Crystal & Case & Functional & Remark & Result \\
\hline
substrate-free HfO2 film with a thickness of 6 cation layers, cut parallel to the (100) plane of the polar Pca21 crystal & polar axis c, 1×2 cell, bare, doped with 1 Nb for Hf and 1 N for O per 51 Å² cell, dopants in the middle layers & r2SCAN+rVV10 & not checked against measurements; the doped film is only metastable & layer-resolved mean bond-vector change on doping, cation layer 1 from either surface, face-averaged 0.02 Å; layer-resolved mean bond-vector change on doping, cation layer 2 from either surface, face-averaged 0.04 Å; layer-resolved mean bond-vector change on doping, cation layer 3 from either surface, face-averaged 0.07 Å \\
isolated slab with 6 metal-atom layers built from bulk P21/c Hf0.5Zr0.5O2 in the (-111) orientation & Hf and Zr in alternate planes, with 2 H2O taken up on each face, doped with 2 Y for Hf and 1 O vacancy per 44 Å² cell, dopants in the outermost cation layer at the face with the higher vacuum level before doping & r2SCAN+rVV10 & not checked against measurements; sensitive to the arrangement of H & mean change on doping in the bond vectors of cation layer 1, counted from the face with the higher vacuum level before doping 0.37 Å; mean change on doping in the bond vectors of cation layer 2, counted from the face with the higher vacuum level before doping 0.08 Å; mean change on doping in the bond vectors of cation layer 3, counted from the face with the higher vacuum level before doping 0.03 Å; mean change on doping in the bond vectors of cation layer 4, counted from the face with the higher vacuum level before doping 0.01 Å; mean change on doping in the bond vectors of cation layer 5, counted from the face with the higher vacuum level before doping 0.01 Å; mean change on doping in the bond vectors of cation layer 6, counted from the face with the higher vacuum level before doping 0.00 Å \\
freestanding HfO2 membrane with (101) faces and 6 cation layers, derived from the tetragonal P42/nmc polymorph & indices referred to a 3.6 × 3.6 × 5.2 Å cell, clean surfaces, 2 La substituting for Hf and 1 O vacancy per 45 Å² surface cell, dopants in the second cation layer from the surface & r2SCAN+rVV10 & not checked against measurements; the doped film is only metastable & mean change on doping in the bond vectors of cation layer 1, counted from the face near the dopants 0.53 Å; mean change on doping in the bond vectors of cation layer 2, counted from the face near the dopants 0.43 Å; mean change on doping in the bond vectors of cation layer 3, counted from the face near the dopants 0.17 Å; mean change on doping in the bond vectors of cation layer 4, counted from the face near the dopants 0.07 Å; mean change on doping in the bond vectors of cation layer 5, counted from the face near the dopants 0.04 Å; mean change on doping in the bond vectors of cation layer 6, counted from the face near the dopants 0.02 Å \\
a free-standing (001) film of 6 cation layers cut from antipolar orthorhombic (Pbca) HfO2 & indexed on a 10.0 × 5.2 × 5.0 Å cell, bare, doped with 1 Si for Hf per 52 Å² cell, dopants in the outermost cation layer & r2SCAN+rVV10 & not checked against measurements & mean change on doping in the bond vectors of cation layer 1, counted from the face near the dopants 0.37 Å; mean change on doping in the bond vectors of cation layer 2, counted from the face near the dopants 0.19 Å; mean change on doping in the bond vectors of cation layer 3, counted from the face near the dopants 0.05 Å; mean change on doping in the bond vectors of cation layer 4, counted from the face near the dopants 0.02 Å; mean change on doping in the bond vectors of cation layer 5, counted from the face near the dopants 0.01 Å; mean change on doping in the bond vectors of cation layer 6, counted from the face near the dopants 0.00 Å \\
7-cation-layer free-standing (0001) slab of hexagonal wurtzite ZnO (P63mc) & 2 × 2, OH⁻ and H⁺ adsorbed on the positive and negative faces respectively, 2 of each per cell, 1 Mg for Zn per 36 Å² cell in the outermost cation layer on the positive side & r2SCAN+rVV10 & not checked against measurements & mean change on doping in the bond vectors of cation layer 1, counted from the polarization's positive face 0.06 Å; mean change on doping in the bond vectors of cation layer 2, counted from the polarization's positive face 0.01 Å; mean change on doping in the bond vectors of cation layer 3, counted from the polarization's positive face 0.00 Å; mean change on doping in the bond vectors of cation layer 4, counted from the polarization's positive face 0.00 Å; mean change on doping in the bond vectors of cation layer 5, counted from the polarization's positive face 0.00 Å; mean change on doping in the bond vectors of cation layer 6, counted from the polarization's positive face 0.00 Å \\
substrate-free ZrO2 film with a thickness of 6 cation layers, cut parallel to the (111) plane of the polar Pca21 crystal & P ∥ c, 1 × (OH⁻ at +P, H⁺ at −P), 2 Al_Zr + 1 V_O per 46 Å² cell, dopants in the +P surface cation layer & r2SCAN+rVV10 & not checked against measurements; includes a lasting rearrangement of the host & mean change on doping in the bond vectors of cation layer 1, counted from the polarization's positive face 0.73 Å; mean change on doping in the bond vectors of cation layer 2, counted from the polarization's positive face 0.17 Å; mean change on doping in the bond vectors of cation layer 3, counted from the polarization's positive face 0.04 Å; mean change on doping in the bond vectors of cation layer 4, counted from the polarization's positive face 0.01 Å; mean change on doping in the bond vectors of cation layer 5, counted from the polarization's positive face 0.00 Å; mean change on doping in the bond vectors of cation layer 6, counted from the polarization's positive face 0.00 Å \\
free-standing ZrO2 slab (parent phase: antipolar orthorhombic Pbca, orientation: (001), cation layers: 6) & Miller indices based on a 10.1 × 5.3 × 5.1 Å unit cell, unpassivated, 2 Gd_Zr + 1 V_O per 53 Å² cell, Gd in the surface cation layer & r2SCAN+rVV10 & not checked against measurements; includes a lasting rearrangement of the host & mean change on doping in the bond vectors of cation layer 1, counted from the face near the dopants 0.76 Å; mean change on doping in the bond vectors of cation layer 2, counted from the face near the dopants 0.35 Å; mean change on doping in the bond vectors of cation layer 3, counted from the face near the dopants 0.14 Å; mean change on doping in the bond vectors of cation layer 4, counted from the face near the dopants 0.03 Å; mean change on doping in the bond vectors of cation layer 5, counted from the face near the dopants 0.02 Å; mean change on doping in the bond vectors of cation layer 6, counted from the face near the dopants 0.01 Å \\
substrate-free ZrO2 film with a thickness of 6 cation layers, cut parallel to the (111) plane of the polar Pca21 crystal & polar axis c, with 1 × (OH⁻ added on the positive face and H⁺ added on the negative face), doped with 1 Ge for Zr per 46 Å² cell, dopants in the middle layers & r2SCAN+rVV10 & not checked against measurements & mean change on doping in the bond vectors of cation layer 1, counted from the polarization's positive face 0.01 Å; mean change on doping in the bond vectors of cation layer 2, counted from the polarization's positive face 0.03 Å; mean change on doping in the bond vectors of cation layer 3, counted from the polarization's positive face 0.09 Å; mean change on doping in the bond vectors of cation layer 4, counted from the polarization's positive face 0.23 Å; mean change on doping in the bond vectors of cation layer 5, counted from the polarization's positive face 0.09 Å; mean change on doping in the bond vectors of cation layer 6, counted from the polarization's positive face 0.02 Å \\
substrate-free Hf0.5Zr0.5O2 film with a thickness of 6 cation layers, cut parallel to the (111) plane of the polar Pca21 crystal & polar axis c, Hf and Zr in alternate planes, with 1 × (OH⁻ added on the positive face and H⁺ added on the negative face), doped with 1 Sr for Hf and 1 O vacancy per 45 Å² cell, dopants in the middle layers & r2SCAN+rVV10 & not checked against measurements; the doped film is only metastable & mean change on doping in the bond vectors of cation layer 1, counted from the polarization's positive face 0.02 Å; mean change on doping in the bond vectors of cation layer 2, counted from the polarization's positive face 0.03 Å; mean change on doping in the bond vectors of cation layer 3, counted from the polarization's positive face 0.13 Å; mean change on doping in the bond vectors of cation layer 4, counted from the polarization's positive face 0.64 Å; mean change on doping in the bond vectors of cation layer 5, counted from the polarization's positive face 0.52 Å; mean change on doping in the bond vectors of cation layer 6, counted from the polarization's positive face 0.41 Å \\
free-standing Hf0.5Zr0.5O2 slab (parent phase: antipolar orthorhombic Pbca, orientation: (001), cation layers: 6) & indexed on a 10.0 × 5.2 × 5.1 Å cell, Hf and Zr in alternate planes, bare, doped with 1 Si for Hf per 53 Å² cell, dopants in the second cation layer & r2SCAN+rVV10 & not checked against measurements & mean change on doping in the bond vectors of cation layer 1, counted from the face near the dopants 0.57 Å; mean change on doping in the bond vectors of cation layer 2, counted from the face near the dopants 0.46 Å; mean change on doping in the bond vectors of cation layer 3, counted from the face near the dopants 0.09 Å; mean change on doping in the bond vectors of cation layer 4, counted from the face near the dopants 0.02 Å; mean change on doping in the bond vectors of cation layer 5, counted from the face near the dopants 0.01 Å; mean change on doping in the bond vectors of cation layer 6, counted from the face near the dopants 0.00 Å \\
a free-standing (001) film of 6 cation layers cut from polar orthorhombic (Pca21) ZrO2 & polar axis c, 1×2 cell, with 2 × (OH⁻ added on the positive face and H⁺ added on the negative face), doped with 1 Sr for Zr and 1 O vacancy per 53 Å² cell, dopants in the outermost cation layer at the polarization's positive face & r2SCAN+rVV10 & not checked against measurements & mean change on doping in the bond vectors of cation layer 1, counted from the polarization's positive face 0.92 Å; mean change on doping in the bond vectors of cation layer 2, counted from the polarization's positive face 0.25 Å; mean change on doping in the bond vectors of cation layer 3, counted from the polarization's positive face 0.08 Å; mean change on doping in the bond vectors of cation layer 4, counted from the polarization's positive face 0.03 Å; mean change on doping in the bond vectors of cation layer 5, counted from the polarization's positive face 0.02 Å; mean change on doping in the bond vectors of cation layer 6, counted from the polarization's positive face 0.01 Å \\
isolated slab with 6 metal-atom layers built from bulk P21/c Hf0.5Zr0.5O2 in the (-111) orientation & plane-by-plane Hf–Zr alternation, no passivation, La_Hf ×2 and V_O ×1 per 44 Å², dopants in the outermost cation plane & r2SCAN+rVV10 & not checked against measurements & mean change on doping in the bond vectors of cation layer 1, counted from the face near the dopants 0.55 Å; mean change on doping in the bond vectors of cation layer 2, counted from the face near the dopants 0.09 Å; mean change on doping in the bond vectors of cation layer 3, counted from the face near the dopants 0.02 Å; mean change on doping in the bond vectors of cation layer 4, counted from the face near the dopants 0.01 Å; mean change on doping in the bond vectors of cation layer 5, counted from the face near the dopants 0.00 Å; mean change on doping in the bond vectors of cation layer 6, counted from the face near the dopants 0.00 Å \\
freestanding ZrO2 membrane with (101) faces and 6 cation layers, derived from the tetragonal P42/nmc polymorph & 3.6 × 3.6 × 5.2 Å cell setting, adsorbate-free, 2 Zr-site La dopant(s) and 1 vacant O site(s) per 45 Å² cell, dopants at mid-thickness & r2SCAN+rVV10 & not checked against measurements; the doped film is only metastable & layer-resolved mean bond-vector change on doping, cation layer 1 from either surface, face-averaged 0.21 Å; layer-resolved mean bond-vector change on doping, cation layer 2 from either surface, face-averaged 0.29 Å; layer-resolved mean bond-vector change on doping, cation layer 3 from either surface, face-averaged 0.26 Å \\
unsupported ultrathin film of rutile-phase TiO2 (P42/mnm) consisting of 6 cation planes parallel to (110) & 2×1 cell, bare, La–F codoped (1 La for Ti, 1 F for O) per 38 Å² cell, dopants in the second cation layer & r2SCAN+rVV10 & not checked against measurements & mean change on doping in the bond vectors of cation layer 1, counted from the face near the dopants 0.42 Å; mean change on doping in the bond vectors of cation layer 2, counted from the face near the dopants 0.50 Å; mean change on doping in the bond vectors of cation layer 3, counted from the face near the dopants 0.08 Å; mean change on doping in the bond vectors of cation layer 4, counted from the face near the dopants 0.04 Å; mean change on doping in the bond vectors of cation layer 5, counted from the face near the dopants 0.02 Å; mean change on doping in the bond vectors of cation layer 6, counted from the face near the dopants 0.01 Å \\
a free-standing (10-10) film of 6 cation layers cut from wurtzite (P63mc) AlN & 3×2 cell, bare, doped with 1 Y for Al per 92 Å² cell, dopants in the middle layers & r2SCAN+rVV10 & not checked against measurements & layer-resolved mean bond-vector change on doping, cation layer 1 from either surface, face-averaged 0.01 Å; layer-resolved mean bond-vector change on doping, cation layer 2 from either surface, face-averaged 0.03 Å; layer-resolved mean bond-vector change on doping, cation layer 3 from either surface, face-averaged 0.06 Å \\
substrate-free ZrO2 film with a thickness of 6 cation layers, cut parallel to the (100) plane of the polar Pca21 crystal & polar axis c, 1×2 cell, bare, doped with 1 N for O and 1 F for O per 51 Å² cell, dopants in the outermost cation layer & r2SCAN+rVV10 & not checked against measurements & mean change on doping in the bond vectors of cation layer 1, counted from the face near the dopants 0.14 Å; mean change on doping in the bond vectors of cation layer 2, counted from the face near the dopants 0.08 Å; mean change on doping in the bond vectors of cation layer 3, counted from the face near the dopants 0.04 Å; mean change on doping in the bond vectors of cation layer 4, counted from the face near the dopants 0.02 Å; mean change on doping in the bond vectors of cation layer 5, counted from the face near the dopants 0.01 Å; mean change on doping in the bond vectors of cation layer 6, counted from the face near the dopants 0.01 Å \\
substrate-free Hf0.5Zr0.5O2 film with a thickness of 6 cation layers, cut parallel to the (100) plane of the polar Pca21 crystal & polar axis c, Hf and Zr in alternating planes, 1×2 cell, bare, doped with 1 Zn for Hf and 1 O vacancy per 51 Å² cell, dopants in the second cation layer at the face with the lower vacuum level before doping & r2SCAN+rVV10 & not checked against measurements & mean change on doping in the bond vectors of cation layer 1, counted from the face with the higher vacuum level before doping 0.05 Å; mean change on doping in the bond vectors of cation layer 2, counted from the face with the higher vacuum level before doping 0.09 Å; mean change on doping in the bond vectors of cation layer 3, counted from the face with the higher vacuum level before doping 0.18 Å; mean change on doping in the bond vectors of cation layer 4, counted from the face with the higher vacuum level before doping 0.43 Å; mean change on doping in the bond vectors of cation layer 5, counted from the face with the higher vacuum level before doping 0.67 Å; mean change on doping in the bond vectors of cation layer 6, counted from the face with the higher vacuum level before doping 0.68 Å \\
6-cation-layer free-standing (10-10) slab of hexagonal wurtzite AlN (P63mc) & 3x2 cell, bare film, Sc-doped at 1 Al sites, cell area 92 Å², dopants at the surface cation sites & r2SCAN+rVV10 & not checked against measurements & mean change on doping in the bond vectors of cation layer 1, counted from the face near the dopants 0.07 Å; mean change on doping in the bond vectors of cation layer 2, counted from the face near the dopants 0.02 Å; mean change on doping in the bond vectors of cation layer 3, counted from the face near the dopants 0.00 Å; mean change on doping in the bond vectors of cation layer 4, counted from the face near the dopants 0.00 Å; mean change on doping in the bond vectors of cation layer 5, counted from the face near the dopants 0.00 Å; mean change on doping in the bond vectors of cation layer 6, counted from the face near the dopants 0.00 Å \\